Calculated properties

## a-Al2O3 on (-201)-oriented β-Ga2O3, O atom (bonded to 3 Ga at 1.88 to 1.97 Å; 4.8 Å from the defect's centre; 1.4 Å into the β-Ga2O3 from the interface) at an O vacancy (charge 0; 6.0 Å into the β-Ga2O3 from the interface) in a stack
r2SCAN ΔSCF on HSE06 geometries results
remark: atoms' shifts narrowly missed their lab check; one small model of the interface; the glass has partly ordered
O 1s core-level shift relative to the same atom in the defect-free structure: -0.05 eV

## TMS-silylated amorphous SiO2 with 2.1 O-SiMe3 and 2.1 OH per nm², O atom (in C4H13HfO4; bonded to C and Hf; one of 3 alike) of reacted Hf(OMe)4 (turned into C4H13HfO4 (with H from the slab, on O)), coverage = 0.69/nm2
HSE06 ΔSCF on r2SCAN+rVV10 geometries results
remark: not checked against measurements; one small patch, and a learned potential made the glass; the surface is metastable, as it has a lower form; other products may be lower
O 1s binding energy shift relative to O bonded to C and Hf in gas-phase Hf(OMe)4: -1.22 eV

## hafnon (HfSiO4), P replacing Si paired with the O vacancy, charge -1, atom: O with 1 P at 1.65 Å and 2 Hf at 2.12 to 2.30 Å, 1.6 Å from the defect
HSE06 ΔSCF on r2SCAN geometries results
remark: such values missed their lab check
O 1s binding energy shift with respect to the pristine bulk: -0.51 eV

## amorphous In-Ga-Zn oxide (In:Ga:Zn = 3:1:1), O atom (of a hydroxyl; neighbours Zn at 1.97 Å (which has 4 O), In at 2.17 Å (6 O), In at 2.60 Å (6 O); H at 0.975 Å; 0.98 Å from the defect) at interstitial H (charge -1; as a hydroxyl; nearest metals Zn at 2.4 Å, In at 2.6 Å, Ga at 2.6 Å, In at 2.7 Å and In at 2.9 Å)
LAK ΔSCF on r2SCAN geometries results
remark: a learned potential made the glass; metals trap two of the electrons, and in HSE06 such forms are almost never as stable as charge +1; includes a lasting rearrangement of the glass; without the cell's charged background, about 0.2 eV higher per unit of positive charge
O 1s chemical shift in binding energy, referenced to the average of all O sites in the defect-free film: 1.36 eV

## B1 MgO, N replacing O paired with Ti replacing Mg, charge +1, atom: O with 1 Ti at 2.04 Å and 5 Mg at 2.12 to 2.20 Å, 2.0 Å from the defect
PBEsol ΔSCF on r2SCAN geometries results
remark: such values missed their lab check
O 1s binding energy shift with respect to the pristine bulk: 0.74 eV

## SiO2-on-silicon system with (001) substrate orientation, O atom (bonded to 1 Si at 1.59 Å and 1 Sb at 1.92 Å with an angle of 170°; bonded to the added Sb; 3.8 Å into the amorphous SiO2 from the interface) at a Si dangling bond (backed by three O) with Sb in place of the Si (charge 0; 3.0 Å into the amorphous SiO2 from the interface) in a stack
r2SCAN ΔSCF on HSE06 geometries results
remark: atoms' shifts narrowly missed their lab check; one small model of the interface
ΔEB(O 1s) referenced to the average line position inside the a-SiO2 layer without the defect: -1.08 eV

## amorphous indium-gallium oxide (2:1 In:Ga), O atom (of a hydroxyl; neighbours Ga at 2.02 Å (which has 5 O), In at 2.14 Å (4 O), In at 2.48 Å (6 O); H at 0.977 Å; 0.98 Å from the defect) at interstitial H (charge -1; as a hydroxyl; nearest metals Ga at 2.5 Å, In at 2.5 Å, In at 2.9 Å, In at 2.9 Å and Ga at 2.9 Å)
HSE06 ΔSCF on r2SCAN geometries results
remark: a learned potential made the glass; metals trap two of the electrons, and in HSE06 such forms are almost never as stable as charge +1; includes a lasting rearrangement of the glass; without the cell's charged background, about 0.2 eV higher per unit of positive charge
O 1s chemical shift in binding energy, referenced to the average of all O sites in the defect-free film: 1.65 eV

## amorphous gallium-zinc oxide (1:1 Ga:Zn), O atom (neighbours Ga at 1.91 Å (which has 4 O), Zn at 2.01 Å (5 O), Zn at 2.03 Å (4 O), Zn at 2.09 Å (4 O); 3.14 Å from the defect) at an O vacancy holding two H (charge 0; as two H on metals; the missing O was bonded to 2 Ga and 1 Zn; nearest metals Ga at 1.7 Å, Ga at 2.9 Å, Ga at 3.1 Å, Zn at 3.6 Å and Ga at 3.7 Å)
LAK ΔSCF on r2SCAN geometries results
remark: not checked against measurements; a learned potential made the glass; includes a lasting rearrangement of the glass
O 1s chemical shift in binding energy, referenced to the average of all O sites in the defect-free film: 0.54 eV

## amorphous HfO2 on amorphous InGa3Zn2O8, O atom (bonded to 1 H at 0.97 Å and 1 Ga at 1.88 Å with an angle of 107°; bonded to the added H; 6.2 Å into the amorphous InGa3Zn2O8 from the interface) at an O vacancy with added 2 H (charge +4; 6.2 Å into the amorphous InGa3Zn2O8 from the interface) in a stack
r2SCAN ΔSCF on HSE06 geometries results
remark: atoms' shifts narrowly missed their lab check; one small model of the interface; includes a wider rearrangement of the stack; atoms move off their sites; the passivant doesn't stay bonded at the defect
O 1s core-level shift relative to the same atom in the defect-free structure: 1.48 eV

## amorphous indium-gallium oxide (1:1 In:Ga), O atom (neighbours Ga at 1.98 Å (which has 5 O), In at 2.15 Å (6 O), In at 2.17 Å (6 O), In at 2.25 Å (5 O); 2.03 Å from the defect) at an O vacancy holding one H (charge +1; as H on metal; the missing O was bonded to 2 In and 2 Ga; nearest metals Ga at 1.6 Å, In at 2.2 Å, In at 2.3 Å, Ga at 2.6 Å and Ga at 3.6 Å)
HSE06 ΔSCF on r2SCAN geometries results
remark: not checked against measurements; a learned potential made the glass; without the cell's charged background, about 0.2 eV higher per unit of positive charge
O 1s chemical shift in binding energy, referenced to the average of all O sites in the defect-free film: 0.02 eV

## Al2O3 on 4H-SiC(0001), O atom (bonded to 3 Al at 1.80 to 1.87 Å; 2.6 Å from the defect's centre; 2.8 Å into the amorphous Al2O3 from the interface at the Si face (0001) of 4H-SiC) at interstitial H (charge -1; 2.8 Å into the amorphous Al2O3 from the interface at the Si face (0001) of 4H-SiC) in a stack
PBEsol ΔSCF on HSE06 geometries results
remark: atoms' shifts narrowly missed their lab check; one small model of the interface; includes a wider rearrangement of the stack; atoms move off their sites
ΔEB(O 1s) referenced to the average line position inside the a-Al2O3 layer without the defect: -1.47 eV
oxygen 1s chemical shift excluding final-state screening, referred to the average photoemission line inside the amorphous Al2O3 film without the defect: -1.24 eV
final-state contribution to the O 1s core-level shift relative to the mean line inside defect-free amorphous Al2O3: -0.23 eV

## amorphous phase of In-Ga-Zn-O with 2:1:2 cation stoichiometry, O atom (neighbours Ga at 1.81 Å (which has 4 O), Zn at 2.00 Å (4 O), In at 2.11 Å (5 O)), defect-free, melt-quenched sample 6
HSE06 ΔSCF on r2SCAN geometries results
remark: not checked against measurements; a learned potential made the glass
O 1s chemical shift in binding energy, referenced to the average of all O sites in the defect-free film: -0.20 eV

## bixbyite In2O3 (space group Ia-3), Si replacing In paired with Ti replacing In, charge +2, on the In site with 6 O at 2.13 to 2.23 Å, atom: O with 1 Si at 1.69 Å and 2 In at 2.33 to 2.47 Å, 1.7 Å from the defect
r2SCAN ΔSCF results
remark: such values missed their lab check
O 1s binding energy shift with respect to the pristine bulk: 1.16 eV
initial-state O 1s binding-energy shift with respect to the pristine crystal: 0.82 eV
final-state relaxation contribution to the O 1s BE shift from the perfect-lattice value: 0.34 eV

## hydroxylated α-Al2O3(0001), with 15.3 bridging OH per nm², O atom (in a molecule with no bond to the surface; bonded to H and C; donating an H bond to O) of intact adsorbed EtCOOH, coverage 0.73 per nm²
PBEsol ΔSCF on r2SCAN+rVV10 geometries results
remark: not checked against measurements
core-level O 1s binding-energy shift (relative to O bonded to H and C in gaseous EtCOOH): -2.52 eV

## pristine tantalum (110) substrate, O atom (in C3H7O; bonded to C, and to 3 Ta of the surface) of reacted iPrOH (split into C3H7O (on Ta) and H (on Ta)), coverage = 0.81/nm2
RPBE ΔSCF on r2SCAN+rVV10 geometries results
remark: not checked against measurements; other products may be lower
core-level O 1s binding-energy shift (relative to O bonded to H and C in gaseous iPrOH, after adding the adsorbate-free surface's work function): -1.62 eV

## amorphous phase of In-Ga-Zn-O with 1:4:1 cation stoichiometry, O atom (of a hydroxyl; neighbours Ga at 1.87 Å (which has 5 O), Ga at 1.98 Å (5 O); H at 0.964 Å; 0.96 Å from the defect) at interstitial H (charge +1; as a hydroxyl; nearest metals Ga at 2.5 Å, Ga at 2.5 Å, Ga at 2.8 Å, Ga at 2.8 Å and In at 3.0 Å)
HSE06 ΔSCF on r2SCAN geometries results
remark: a learned potential made the glass; without the cell's charged background, about 0.2 eV higher per unit of positive charge
O 1s chemical shift in binding energy, referenced to the average of all O sites in the defect-free film: 1.42 eV